Compound  System  Functional  Result
polar orthorhombic ZrO$_2$ (space group Pca2_1) with 6.25% of the cations replaced by Y and 3.12% by W  stress-free, one quasi-random Zr29Y2WO64 cell  r2SCAN+rVV10  effective CN of Y 6.7; average bond length of Y 2.263 Å; effective CN of Zr 6.7; average bond length of Zr 2.146 Å; effective CN of W 6.1; average bond length of W 1.965 Å
tetragonal (P42/nmc) Hf0.5Zr0.5O2 with Y on 3.12% of the cation sites and P on 3.12% of the cation sites  stress-free, one quasi-random Hf15Zr15YPO64 cell  r2SCAN+rVV10  effective CN of Y 7.8; average bond length of Y 2.307 Å; effective CN of Hf 6.5; average bond length of Hf 2.133 Å; effective CN of Zr 6.6; average bond length of Zr 2.144 Å
yttrium- and tungsten-codoped Hf$_{0.5}$Zr$_{0.5}$O$_2$, space group Pbcn (No. 60), cation-site fractions 6.25% Y and 3.12% W  stress-free, one quasi-random Zr15Hf14Y2WO64 cell  r2SCAN+rVV10  effective CN of Y 5.9; average bond length of Y 2.226 Å; effective CN of Hf 5.7; average bond length of Hf 2.077 Å; effective CN of Zr 5.7; average bond length of Zr 2.095 Å
monoclinic (P21/c) HfO2 with Y on 6.25% of the cation sites and P on 6.25% of the cation sites  stress-free, one quasi-random Hf28Y2P2O64 cell  r2SCAN+rVV10  effective CN of Y 6.0; average bond length of Y 2.232 Å; effective CN of Hf 6.5; average bond length of Hf 2.117 Å; effective CN of P 4.0; average bond length of P 1.555 Å
antipolar orthorhombic (Pbca) Hf$_{0.5}$Zr$_{0.5}$O$_2$ co-doped with 12.5 cat.% Y and 6.25 cat.% Mo  stress-free, one quasi-random Hf13Zr13Y4Mo2O64 cell  r2SCAN+rVV10  effective CN of Y 6.8; average bond length of Y 2.266 Å; effective CN of Hf 6.7; average bond length of Hf 2.135 Å; effective CN of Zr 6.7; average bond length of Zr 2.145 Å